In3AuPt (space group P2/m, #10), (1,1) superlattice by r2SCAN → average distance d_avg from Pt to the 11 nearest atoms 2.982 angstrom, average distance d_avg from Au to the 11 nearest atoms 3.032 angstrom